First-principles data

The reaction O-H* + Mo(NtBu)2(NMe2)2 → O-Mo(NtBu)2(NMe2)* + HNMe2 (Mo(NtBu)2(NMe2)2 = bis(tert-butylimido)bis(dimethylamido)molybdenum) at a full inhibitor layer of (dimethylamino)trimethylsilane (bound by SiMe3(NMe2) + H* → SiC3H9* + C2H7N; 2.7 per nm²), less one molecule per cell, on amorphous Al2O3 with 7.2 OH/nm² (at a gas pressure of 10 Pa, in a 1.11 nm² simulation cell) was studied in transition-state theory on r2SCAN+rVV10 (remark: not checked against measurements; crowded by its periodic images; from a constrained structure, not a true saddle; one patch of a glass that a learned potential made; the slab has a lower form; the true top may be higher; with estimated vibrations), where its Arrhenius activation energy of the reaction from the adsorbed state (250 °C) equals 0.74 eV, its log10 of the prefactor of the reaction from the adsorbed state in s⁻¹ (250 °C) equals 10.2 and its log10 of the rate constant of the reaction from the adsorbed state in s⁻¹ (250 °C) equals 3.0.
a single Sb adatom on Si(111), with one CH3 on each top Si atom (unreacted with the surface) was studied in HSE06+D3(BJ)//r2SCAN+rVV10 (remark: the same calculation in r2SCAN+rVV10 missed its lab check), where its binding energy against the free atom (positive if bound) equals 0.21 eV.
Within PBE0-D3(BJ)//ωB97X-D3(BJ), the gas-phase dissociative ionization e⁻ + PdH(acac) → Pd(acac)⁺ + H + 2 e⁻ (acac: acetylacetonato) (remark: not checked against measurements) is found to have a thermochemical threshold energy at 0 K of 9.62 eV.
The F_Se defect in AsGeSe (Pnna, No. 52) was studied in hybrid DFT (HSE06) (remark: a charge may not be stable; this method missed its lab check on levels), where its zero phonon line (hole capture at charge 0) equals 1.24 eV, its relaxation energy (hole capture at charge 0) equals 0.68 eV, its mean phonon energy (hole capture at charge 0) equals 13 meV, its lower bound on the Huang Rhys factor (hole capture at charge 0) equals 51.5, its classical barrier to nonradiative capture (hole capture at charge 0) equals 0.12 eV and its emission peak if radiative (hole capture at charge 0) equals 0.56 eV.
The reaction AcOH → C2H3O2* + H* (by C-H scission; AcOH = acetic acid) on clean platinum (111) surface (supercell area of 1.07 nm²) was studied in r2SCAN+rVV10 (remark: its electronic state is in doubt), where its C-H distance at the transition state (a bond that the reaction breaks) equals 1.46 Å and its lower bound on the transition state's imaginary frequency equals 971 cm-1.
An O atom (bonded to 3 In and 1 Zn at 1.92 to 2.27 Å) in amorphous In-Ga-Zn oxide (In:Ga:Zn = 2:1:2) (defect-free, quenched sample 4) was studied in DFT (r2SCAN) (remark: such values missed their lab check; a learned potential made the glass), where its quadrupole coupling C_Q of ¹⁷O equals 1.33 MHz and its field-gradient asymmetry η equals 0.46.
Within a collision-limit estimate on ωB97M(2)//PBE0-D3(BJ), the gas-phase reaction Sn(NH2)3(NMe2) → Sn(NH2)3 + NMe2 (remark: not checked against measurements) is found to have a log10 of an upper bound on the high-pressure rate constant in s⁻¹ (200 °C) of -8.7, a log10 of an upper bound on the high-pressure rate constant in s⁻¹ (300 °C) of -3.7 and a log10 of an upper bound on the high-pressure rate constant in s⁻¹ (400 °C) of -0.3.
B_Mg-B_Mg in MgO (charge 0, C2 symmetry, local vibrational mode: the 3rd highest of 6, shared by the defect's B and B) was studied in PBEsol at r2SCAN's lattice (remark: its lab check passed, but had no case like this; the structure may be metastable in r2SCAN), where its harmonic wavenumber equals 824 cm-1.
SiI2OC(CH3)(CHC(CH3)(O)) adsorbed on Sc/Si-terminated ScSi(010) (axes c < a < b) was studied in rev-vdW-DF2, where its net Bader charge on the adsorbate equals -2.11 e, its work function change on adsorption (one adsorbate per 1.6 nm²) equals 0.54 eV and its highest harmonic wavenumber of the adsorbate equals 3042 cm-1.
Within DFT (r2SCAN), AuCu3-type YIn3 (Pm-3m) (remark: not checked against measurements) is found to have a share of the Fermi surface area (open sheets) of 79 % and a share of the Fermi surface area (closed electron pockets) of 21 %.
Within RPBE, diffusion of interstitial B in Al (path: the lowest for long-range travel) (remark: the same calculation in PBEsol missed its lab check) is found to have a migration volume (positive if pressure raises the barrier) of 4.8 Å³, a slope of the migration barrier with tensile biaxial strain in the (111) plane (minimum over orientations) of -86 meV/%, a slope of the migration barrier with tensile biaxial strain in the (111) plane (maximum over orientations) of 37 meV/%, a slope of the migration barrier with tensile strain under uniaxial stress along [100] (minimum over orientations) of -42 meV/% and a slope of the migration barrier with tensile strain under uniaxial stress along [100] (maximum over orientations) of 64 meV/%.
Within r2SCAN + dilute-defect thermodynamics, the Va_Al defect in Al4Ca (I4/mmm, No. 139) (mult. 4, site sym. 4mm) (remark: this method missed its lab check on diffusion in compounds) is found to have an effective (Arrhenius) formation energy at 300 °C (stoichiometric crystal) of 0.67 eV, an effective (Arrhenius) formation energy at 300 °C (0.2 at.% excess Al) of 0.86 eV and an effective (Arrhenius) formation energy at 300 °C (0.2 at.% excess Ca) of 0.10 eV.
The reaction SiMe3(OMe) → SiMe3* + OMe* (with further changes of bonds; SiMe3(OMe) = methoxytrimethylsilane) on amorphous HfO2 with 6.7 OH per nm² (1.19 nm² cell, gas at 10 Pa) was studied in transition-state theory on HSE06-D3(BJ)//r2SCAN+rVV10 (remark: r2SCAN+rVV10 missed its lab check on sticking probabilities; a lower path may exist; one patch of a glass that a learned potential made; other bonds change too; the product can fall back, so it assumes a further step that takes 1 s; with estimated vibrations), where its log10 of the net rate per site in s⁻¹, ignoring competing reactions (150 °C) equals -5.7, its log10 of the net rate per site in s⁻¹, ignoring competing reactions (250 °C) equals -4.6, its log10 of the net rate per site in s⁻¹, ignoring competing reactions (350 °C) equals -4.9 and its log10 of the net rate per site in s⁻¹, ignoring competing reactions (450 °C) equals -6.3.
Within PBE0-D3(BJ)//ωB97X-D3(BJ), the gas-phase dissociative electron attachment e⁻ + MoO2(OEt) → MoO2 + OEt⁻ (remark: not checked against measurements) is found to have a thermochemical threshold energy at 0 K of 2.84 eV.
an intermediate of the gas-phase ligand exchange MoOCl4 + Al(C2H5)3 → MoO(C2H5)Cl3 + Al(C2H5)2Cl (singlet, with both the old and the new bonds, off the path) was studied in PBE0-D3(BJ)//ωB97X-D3(BJ) (remark: not checked against measurements), where its enthalpy at 298 K relative to the separated reactants equals -50.1 kJ/mol.
Within RPBE//PBE0-D3(BJ), the gas-phase reaction SiI3N(CH3)2 → SiI2N(CH3)2 + I is found to have a reaction enthalpy at 298 K of 229.6 kJ/mol.